Simulation summary

DFT-PBE run on GeSb2Se4, nanosheet finished: lowest optical phonon frequency at Γ (imaginary shown as negative) = 23.45 cm⁻¹
MACE-MPA-0 (machine-learned potential) run on HfO4Ta (space group P-4m2, tetragonal) finished: lowest optical phonon frequency at Γ (imaginary shown as negative) = -81.38 cm⁻¹
PET-OMat-S (machine-learned potential) run on AlGaN4Sc2 (space group Cm, monoclinic) finished: lowest optical phonon frequency at Γ (imaginary shown as negative) = 108.9 cm⁻¹
MACE-MPA-0 (machine-learned potential) run on Pt5SiZn (space group P4/mmm, tetragonal) finished: lowest optical phonon frequency at Γ (imaginary shown as negative) = 58.37 cm⁻¹